Calculated properties

AgFeMo2O8 (space group P2/c) was studied in r²SCAN+U, where its formation energy from the elements equals -1.68 eV atom⁻¹.
Ta₆Co₁₆Si₇ (space group Fm3̄m) was studied in r²SCAN, where its formation energy from the elements equals -0.48 eV atom⁻¹.
Within HSE, CuCr₂O₄ (space group I4₁/amd) (remark: without scattering by spins) is found to have a phonon thermal conductivity along a at 300 K from the BTE with HSE06 force constants of 7.66 W/(m K), a κ_lat along the b axis at 300 K from the phonon Boltzmann equation in HSE06 of 7.66 W/(m K), a lattice thermal conductivity along the c axis at 300 K (BTE, HSE06) of 6.08 W/(m K), an isotopically pure mean κ_L at 300 K (HSE06, BTE) of 7.17 W/(m K) and a largest eigenvalue of the κ_l tensor at 300 K (HSE06 + BTE) of 7.66 W/(m K).
Y₅Se₇ (space group C2/m) (gap: HSE06, wavelength: 193, period: 40, width: 12, height: 150) was studied in Meep, on r²SCAN+rVV10, where its wire-grid polarisation extinction ratio for 193 nm light equals 36.7 dB and its wire-grid transmission for the passed polarisation at 193 nm equals 54 %.
spinel CdAl₂S₄ was studied in r²SCAN, where its largest eigenvalue of κ_lat (r2SCAN, phonon BTE, T = 300 K) equals 7.29 W/(m K).
Rh₆In₂Si (space group Fm3̄m) was studied in Meep, on r²SCAN, where its wire-grid polarisation extinction ratio for 365 nm light equals 23.3 dB and its wire-grid transmission for the passed polarisation at 365 nm equals 65 %.
Within r²SCAN, Zr₆AlO (space group R3̄) is found to have a formation energy from the elements of -0.83 eV atom⁻¹.
ordered AlSb₀.₁₂₅As₀.₈₇₅ (space group F4̄3m) was studied in Boltzmann equation in r²SCAN, where its ratio of maximum to minimum directional lattice thermal conductivity at 300 K from the Boltzmann transport equation with the r2SCAN functional equals 1.00, its worst-direction phonon thermal conductivity k_ph at 300 K (Boltzmann transport, r2SCAN) equals 57.05 W/(m K), its ⟨Γ/ω⟩ (phonon BTE, r2SCAN, 300 K) equals 0.28 % and its average lattice thermal conductivity at 300 K (r2SCAN) equals 57.0 W/(m K).
Within the RPA on the rivals' mixture (on r²SCAN's orbitals), NbSi (space group Cmcm) is found to have a ΔE_RPA relative to the competing phase mixture of 63 meV per atom.
Within PBE0, BaZnO2 (space group P3121) is found to have a calculated minimum direct energy gap of 4.71 eV, a calculated SOC-corrected band gap of 4.68 eV, a volumetric mass density of 5.79 g/cm³ and an E_hull (compound itself excluded from the hull) of -16 meV per atom.
Cd₆SbO₈ (space group Fm3̄m) was studied in r²SCAN, where its volume equals 14.1 Å^3/atom.
Within r²SCAN, Sr2Pd5Sb3 (space group Ibam) is found to have a volumetric mass density of 7.93 g/cm³, an E_hull (compound itself excluded from the hull) of 42 meV per atom, a cohesive energy per atom of 3.93 eV atom⁻¹ and a total density of states (TDOS) at E_F of 0.57 per eV per atom.
a Sc₇NCl₁₂(112̄0) slab (space group R3̄) was studied in r²SCAN, where its E_surf equals 0.16 J m⁻².
Within r²SCAN, PrPd₃Sb₂ (space group C2/m) (remark: 4f moments left out) is found to have a total magnetic moment per atom of 0.00 Bohr magnetons per atom.
ordered Cd₀.₂Zn₀.₈Te₀.₈S₀.₂ (space group I4̄) (carriers: holes, per-atom: 0.1) was studied in r²SCAN, where its r2SCAN superconducting transition temperature at a doping of 0.1 holes per atom equals 0.3 K, its T_c (anisotropic, r2SCAN, 0.1 holes/atom) equals 0.3 K, its λ (r2SCAN, 0.1 holes/atom) equals 0.39 and its r2SCAN ω_ln for hole doping of 0.1 per atom equals 9.0 meV.
AuSbS (space group Pca2₁) was studied in AMSET without the carriers' screening of phonons (r²SCAN's bands fitted to HSE06's, with spin-orbit coupling), where its electron mobility at 600 K (AMSET) equals 136 cm²/(V s), its n-type PF_max at 600 K calculated with AMSET equals 25.0 μW/(cm K²), its n-type Seebeck coefficient S (10¹⁹ cm⁻³, 600 K, AMSET) equals -319 uV/K, its ZT at optimal n-type doping (T = 600 K, assumed κ_L) equals 0.98, its electron drift mobility along the second-best axis at T = 600 K from AMSET equals 112 cm²/(V s) and its inverse electron lifetime due to polar phonons in the impurity-free crystal at 600 K equals 30.3 per ps.
Ag2ZnSiTe4 (space group I-4) was studied in TASK, where its calculated difference between the minimum direct gap and the fundamental gap with the TASK functional equals 0.00 eV.
a ThFe₂Ge₂(116) slab (space group I4/mmm) was studied in r²SCAN, where its E_surf equals 1.34 J m⁻².
Na₄Cu₃FeO₈ (space group C2/m) was studied in r²SCAN+U, where its calculated energy band gap equals 0.00 eV.
ZrMn₆Ge₆ (space group P6/mmm) was studied in r²SCAN, where its total magnetic moment per atom equals 0.00 Bohr magnetons per atom.
Dy3Se2 (space group R-3m) was studied in r²SCAN+rVV10, where its bulk modulus equals 72 GPa.
Cu₂HgSiSe₃S (space group Cm) was studied in r²SCAN+rVV10, where its volumetric mass density equals 6.08 g/cm³, its E_hull (compound itself excluded from the hull) equals 11 meV per atom and its cohesive energy per atom equals 3.49 eV atom⁻¹.
Sc₇Cu₂Te₂ (space group Imm2) was studied in r²SCAN, where its bulk modulus equals 74 GPa.
Within Boltzmann equation in r²SCAN+U, ordered LiNiGa₀.₅Al₀.₅O₃ (space group C2) is found to have a coherence fraction κ_C/κ_L at 300 K (r2SCAN+U, BTE) of 6.21 % and a mean fractional phonon linewidth ⟨Γ/ω⟩ at T = 300 K from r²SCAN+U of 2.3 %.
Within an optimally tuned hybrid (PBE-based, with a spin-orbit correction), kesterite Ag₂ZnGeS₄ is found to have a calculated lowest direct band gap minus fundamental band gap from the optimally tuned hybrid of 0.00 eV.
Mg₃Se₂S (space group Cc) was studied in r²SCAN, where its calculated minimum direct energy gap equals 3.50 eV.
Within r²SCAN+rVV10, a K₄ZnBi₂(101̄7) slab (space group R3̄m) is found to have an E_surf of 0.27 J m⁻².
Within r²SCAN, a Ni₂NbGa(0001) slab (space group P6₃/mmc) is found to have an E_surf of 2.49 J m⁻².
Within r²SCAN, the (12-33) surface of Pd4Cu3Al2 (space group P-3m1) is found to have a WF of 4.57 eV.
Ru₂Sn₃ (space group Pbcn) was studied in HSE, where its calculated minimum direct energy gap equals 0.21 eV.
Ir₂MnGa (space group Fm3̄m) was studied in r²SCAN, where its volume equals 13.9 Å^3/atom.
ordered Mg₀.₇₅Zn₀.₂₅O (space group I4/mmm) was studied in r²SCAN+rVV10, where its calculated energy band gap equals 3.29 eV.